Calculated properties

Formula, Space group, Case, Method, Result
Pd2Ti3, P4/mmm, "(101) surface plane, thickness t = 5.6 Å", DFT (PBEsol), mean distance to the nearest neighbour 2.617 Å; distance between the film's outermost nuclei 4.911 Å; shortest distance between two atoms 2.493 Å
Cu2PdSc2, P4/mbm, "(100) surface plane, thickness t = 13.7 Å", DFT (r2SCAN), mean distance to the nearest neighbour 2.546 Å; distance between the film's outermost nuclei 12.27 Å; shortest distance between two atoms 2.388 Å
UPt, R-3m, "(11-20) surface, 8.5 Å film", DFT (PBEsol), mean distance to the nearest neighbour 2.749 Å; distance between the film's outermost nuclei 7.101 Å; shortest distance between two atoms 2.685 Å
GaScY, P4/nmm, "(100) surface plane, thickness t = 6.4 Å", DFT (r2SCAN), mean distance to the nearest neighbour 2.860 Å; distance between the film's outermost nuclei 4.490 Å; shortest distance between two atoms 2.759 Å
Nb3Si2, P4/mbm, "(100) surface plane, thickness t = 6.7 Å", DFT (r2SCAN), mean distance to the nearest neighbour 2.534 Å; distance between the film's outermost nuclei 5.204 Å; shortest distance between two atoms 2.446 Å
AlTi2C, R3m, "(11-20) surface plane, thickness t = 6.1 Å", DFT (r2SCAN), mean distance to the nearest neighbour 2.197 Å; distance between the film's outermost nuclei 4.502 Å; shortest distance between two atoms 1.971 Å
GaZnAg, P3m1, "(11-20) surface plane, thickness t = 5.8 Å", DFT (r2SCAN), mean distance to the nearest neighbour 2.555 Å; distance between the film's outermost nuclei 4.268 Å; shortest distance between two atoms 2.535 Å
ordered Sn0.5Ge0.5Te, Cm, "(010) surface plane, thickness t = 8.6 Å", DFT (PBEsol), mean distance to the nearest neighbour 2.851 Å; distance between the film's outermost nuclei 6.791 Å; shortest distance between two atoms 2.763 Å
Cu2BSe3, Cmc21, "(100) surface, 16.4 Å film", DFT (r2SCAN), mean distance to the nearest neighbour 2.148 Å; distance between the film's outermost nuclei 14.70 Å; shortest distance between two atoms 2.021 Å
InGeTe, R-3m, "2D slab, 2-layer", r²SCAN+D3(BJ), mean distance to the nearest neighbour 2.657 Å; height between the outermost atoms 21.18 Å; mean spacing of the layers 12.29 Å
AuSrAs, I41md, "(110) surface plane, thickness t = 4.6 Å", DFT (r2SCAN), mean distance to the nearest neighbour 2.709 Å; distance between the film's outermost nuclei 3.551 Å; shortest distance between two atoms 2.472 Å
vacancy-ordered double perovskite Cs2TeBr6, -, "(111) surface plane, thickness t = 12.6 Å", hybrid DFT (HSE06), mean distance to the nearest neighbour 2.959 Å; distance between the film's outermost nuclei 9.595 Å; shortest distance between two atoms 2.691 Å
Ni3V2, Cmcm, "(100) surface plane, thickness t = 19.0 Å", DFT (r2SCAN), mean distance to the nearest neighbour 2.441 Å; distance between the film's outermost nuclei 17.81 Å; shortest distance between two atoms 2.425 Å
Al3AgMn2, P4/mmm, "(110) surface plane, thickness t = 7.8 Å", DFT (r2SCAN), mean distance to the nearest neighbour 2.673 Å; distance between the film's outermost nuclei 6.282 Å; shortest distance between two atoms 2.622 Å
Sn, Pa-3, "(110) surface, 6.4 Å film", DFT (PBEsol), mean distance to the nearest neighbour 3.025 Å; distance between the film's outermost nuclei 5.588 Å; shortest distance between two atoms 3.011 Å
SnSi6C, Cm, "(010) surface plane, thickness t = 7.3 Å", DFT (r2SCAN), mean distance to the nearest neighbour 2.120 Å; distance between the film's outermost nuclei 6.348 Å; shortest distance between two atoms 1.788 Å